DFT results

crystal & symmetry & functional & remark & result & experiment \\
\hline
CoAlF₆ & Fm-3m, cubic & DFT (PBE) & - & average volume per atom 13.3 Å3/atom & - \\
SnRhZrLi & F-43m, #216 & r2SCAN meta-GGA & - & calculated density 7.94 g/cm^3; signed distance to the hull of all other phases (positive above) -118 meV per atom; cohesive energy of the solid 4.82 eV per atom & - \\
UScO$_4$ & P2$_1$/c, #14 & HSE06 hybrid DFT & - & calculated energy band gap 3.59 eV & - \\
Eu$_2$Rb$_3$H$_7$ & I4/mmm, #139 & DFT (PBE) & - & maximum magnetic moment on an individual atom 6.56 μB; magnetization 0.60 T; magnitude of the spin polarisation of the Fermi-level density of states 100 %; energetic preference for ferromagnetism over the lowest-lying alternative ordering 0.0 meV per magnetic atom & - \\
GeAsTe & P-3m1 & r²SCAN+D4 & - & E$_f$ -0.03 eV per atom & - \\
BiTmBa$_2$O$_6$ & C2/m, #12 & DFT (PBE) & 4f moments left out & magnetic moment 0.00 μB/atom & - \\
EuV2Os4Si2 & I4/mmm & r2SCAN meta-GGA & - & B$_0$ 189 GPa & - \\
Nb3B3C & Cmcm & r2SCAN meta-GGA & - & calculated density 7.32 g/cm^3; cohesive energy of the solid 7.28 eV per atom; DOS at E$_F$ 0.22 per eV per atom & - \\
chalcopyrite SnCdAs$_2$ & - & r²SCAN+rVV10 & - & calculated density 5.66 g/cm^3; signed distance to the hull of all other phases (positive above) -53 meV per atom; cohesive energy of the solid 2.91 eV per atom & density 5.72 g/cm³ (chalcopyrite) \\
Zr6FeIn2 & P-62m & BEEF-vdW & - & E$_f$ -0.20 eV per atom & - \\
Na2Cu2PH & Pmmn & HSE06 hybrid DFT & - & calculated energy band gap 1.39 eV & - \\
PtK$_2$P$_2$ & Cmcm, #63 & r2SCAN meta-GGA & - & B$_0$ 25 GPa & - \\